DFT results

At the optB88-vdW//rev-vdW-DF2 level, the reaction AlH2(acac)* → AlH(acac)* + H* on Al-terminated NiAl(100) (acac: acetylacetonate) (remark: the same calculation in rev-vdW-DF2 missed its lab check; a bond is so stretched that an adsorbate may be little more than its pieces) shows an Ea from the adsorbed reactant of 0.32 eV.
According to r²SCAN+rVV10//rev-vdW-DF2, AlH(CH3)2* dissociation to Al(CH3)2* + H* over Al-precovered, Al-terminated Al3Ti(110) (17.1 adatoms/nm²) (1.4 nm² cell) (remark: the same calculation in rev-vdW-DF2 missed its lab check on clean surfaces' barriers) has an Ea from the adsorbed reactant of 0.45 eV, a transition-state energy relative to the separately adsorbed products of 0.35 eV, an apparent activation energy relative to the gas-phase reactant of -0.86 eV and a transition-state destabilization relative to the clean surface, both energies referenced to the gas (positive = less stable) of 0.37 eV.